Calculated properties

r²SCAN+rVV10 run on single Cl atom on free-standing graphene, divacancy with 4 rim C → N substitutions, at the maximum of the minimum-energy path through the sheet finished: guest harmonic frequency ω (highest mode, sheet held rigid) = 453 1/cm, 2nd highest harmonic wavenumber of the guest with the sheet frozen = 212 1/cm, 3rd highest guest harmonic frequency in the rigid-membrane approximation = 100 1/cm
r²SCAN+rVV10 run on one Ne atom interacting with a free-standing 1H-WSe₂ monolayer containing one V_Se on its top face, at the maximum of the minimum-energy path through the sheet (remark: bonds of the sheet break open; new bonds form within the sheet) finished: guest harmonic frequency ω (highest mode, sheet held rigid) = 395 1/cm, 2nd highest harmonic wavenumber of the guest with the sheet frozen = 232 1/cm, imaginary wavenumber along the reaction path (frozen sheet) = 143 1/cm
r²SCAN+rVV10 run on one Se atom on free-standing monolayer 1H-WS₂ lacking two S atoms, one from each face and as near each other as possible, in its as-landed position finished: guest harmonic frequency ω (highest mode, sheet held rigid) = 236 1/cm, 2nd highest harmonic wavenumber of the guest with the sheet frozen = 205 1/cm, 3rd highest guest harmonic frequency in the rigid-membrane approximation = 200 1/cm
r²SCAN+rVV10 run on isolated O atom on free-standing pristine single-layer 1H-WSe₂, at the maximum of the minimum-energy path through the sheet (remark: the highest hop lies on one face, not in the crossing) finished: guest harmonic frequency ω (highest mode, sheet held rigid) = 678 1/cm, 2nd highest harmonic wavenumber of the guest with the sheet frozen = 100 1/cm, guest-only harmonic frequency, 3rd highest mode (sheet fixed, imaginary shown negative) = -199 1/cm
r²SCAN+rVV10 run on one S atom on free-standing monolayer 1H-WS2 with one S vacancy in the upper face, at the maximum of the minimum-energy path through the sheet (remark: bonds of the sheet break open; the guest pulls one of the sheet's atoms from its place; changing places with one of the sheet's atoms may be far easier) finished: guest harmonic frequency ω (highest mode, sheet held rigid) = 542 1/cm, 2nd highest harmonic wavenumber of the guest with the sheet frozen = 469 1/cm, guest-only harmonic frequency, 3rd highest mode (sheet fixed, imaginary shown negative) = -175 1/cm
r²SCAN+rVV10 run on one Br atom on free-standing graphene with a Stone-Wales defect, at the transition state for passing through (remark: bonds of the sheet break open) finished: guest harmonic frequency ω (highest mode, sheet held rigid) = 340 1/cm, 2nd highest harmonic wavenumber of the guest with the sheet frozen = 324 1/cm
r²SCAN+rVV10 run on one Ne atom on free-standing monolayer 1H-MoS2 with a vacancy of one Mo and all its six S neighbours, at the maximum of the minimum-energy path through the sheet finished: guest harmonic frequency ω (highest mode, sheet held rigid) = 141 1/cm, 2nd highest harmonic wavenumber of the guest with the sheet frozen = 135 1/cm
r²SCAN+rVV10 run on one H atom on free-standing monolayer h-BN with a single N vacancy, the relaxed defect's two sides differ, and one is called the upper, at the transition state for passing through finished: guest harmonic frequency ω (highest mode, sheet held rigid) = 3131 1/cm, 2nd highest harmonic wavenumber of the guest with the sheet frozen = 1285 1/cm, guest-only harmonic frequency, 3rd highest mode (sheet fixed, imaginary shown negative) = -496 1/cm
r²SCAN+rVV10 run on one NH₃ molecule on an unsupported monolayer of h-BN perforated by an 16-atom pore with the four-ring pyrene geometry and 10 singly H-capped rim atoms, TS for traversing the defect, its two faces distinct once relaxed, one named upper by convention finished: guest harmonic frequency ω (highest mode, sheet held rigid) = 3571 1/cm, 2nd highest harmonic wavenumber of the guest with the sheet frozen = 3563 1/cm, 3rd highest guest harmonic frequency in the rigid-membrane approximation = 3449 1/cm, 4th highest normal-mode frequency of the guest in the harmonic, frozen-sheet approximation = 1652 1/cm, 5th highest normal-mode frequency of the guest in the harmonic, frozen-sheet approximation = 1647 1/cm, 6th highest normal-mode frequency of the guest in the harmonic, frozen-sheet approximation = 1082 1/cm
r²SCAN+rVV10 run on single fluorine atom on an unsupported h-BN monolayer missing one nitrogen atom, TS for traversing the defect, its two faces distinct once relaxed, one named upper by convention finished: guest harmonic frequency ω (highest mode, sheet held rigid) = 612 1/cm, 2nd highest harmonic wavenumber of the guest with the sheet frozen = 364 1/cm